Calculated properties

## tetragonal UAg<sub>2</sub>CeO<sub>2</sub>Se<sub>2</sub> [P4mm]
DFT (r2SCAN) results
mean atoms-in-molecules (AIM) charge on Ag: 0.23 e
mean atoms-in-molecules (AIM) charge on Ce: 2.00 e
mean atoms-in-molecules (AIM) charge on U: 2.15 e
mean atoms-in-molecules (AIM) charge on O: -1.34 e
mean atoms-in-molecules (AIM) charge on Se: -0.97 e